Re₃S₂Br₅ in R3; r2SCAN+rVV10; magnetic moment: 0.0 μB/atom
lanthanum copper iron oxide (La₂CuFeO₆) in R-3; r2SCAN+U; magnetic moment: 0.3 μB/atom
CoOsSbO₆ in P4₂nm; DFT (r2SCAN); magnetic moment: 0.1 μB/atom
ordered Cs₀.₅Li₁.₅CdSe₂ in Imm2; DFT (r2SCAN); magnetic moment: 0.0 μB/atom
mercury gold iodide (HgAuI₃) in Cc; r2SCAN+rVV10; magnetic moment: 0.0 μB/atom
lead metastannate in R-3; DFT (r2SCAN); magnetic moment: 0.0 μB/atom
Cs₂Al₂SiAs₄ in P4₂/mcm; r2SCAN+rVV10; magnetic moment: 0.0 μB/atom
Sc₂MgAl intermetallic in Cmcm; DFT (r2SCAN); magnetic moment: 0.0 μB/atom
nickel palladium fluoride (NiPdF₆) in R-3; r2SCAN+U; magnetic moment: 0.2 μB/atom [experimental value: saturation moment per atom 0.177 μB (LiSbF6 type, 4.2 K, magnetization vs 1/H)]
chromium manganese boride (Cr₂MnB₃) in Cmcm; DFT (r2SCAN) (remark: the magnetic order is undecided); magnetic moment: 0.1 μB/atom
tantalum sulfide (Ta₂S₃) in Pm; r2SCAN+rVV10 (remark: the magnetic order is undecided); magnetic moment: 0.0 μB/atom
scandium magnesium aluminum silicide (Sc₂MgAl₂Si₂) in C2/m; DFT (PBE); magnetic moment: 0.0 μB/atom
potassium copper zirconium selenide (KCuZrSe₃) in Cmcm; hybrid DFT (HSE06); magnetic moment: 0.0 μB/atom
yttrium copper arsenide (Y₃Cu₃As₄) in R-3m; r2SCAN+rVV10; magnetic moment: 0.0 μB/atom
Hf6PoTe2 in P63/mcm; DFT (r2SCAN); magnetic moment: 0.0 μB/atom
tungsten(IV) oxide in Pmn2₁; DFT (r2SCAN); magnetic moment: 0.0 μB/atom
Re3OsN in P63mc; DFT (r2SCAN); magnetic moment: 0.0 μB/atom
sodium bismuth nickel oxide (NaBiNi₂O₆) in P312; DFT (r2SCAN); magnetic moment: 0.0 μB/atom
potassium nickel rhodium fluoride (KNiRhF₆) in F-43m; r2SCAN+U; magnetic moment: 0.0 μB/atom
radium nickel rhodium oxide (Ra₂NiRhO₆) in Fm-3m; r2SCAN+U; magnetic moment: 0.0 μB/atom
BaIrZn₄ intermetallic in Cmcm; DFT (r2SCAN); magnetic moment: 0.0 μB/atom
Nb₉Cu intermetallic in R-3m; DFT (r2SCAN); magnetic moment: 0.0 μB/atom
strontium bismuth iron oxide (Sr₃BiFe₄O₁₂) in Pmm2; r2SCAN+U (remark: the magnetic order is undecided); magnetic moment: 0.8 μB/atom
LuNiGa₂ intermetallic in Cmcm; DFT (r2SCAN); magnetic moment: 0.0 μB/atom